Computed values

magnesium zinc oxide (MgZn₂O₃) (Cc, No. 9) by DFT-r2SCAN -> K_0 141 GPa
sodium titanium oxide (Na₂Ti₆O₁₃) (C2/m, No. 12) by DFT-r2SCAN -> K_0 129 GPa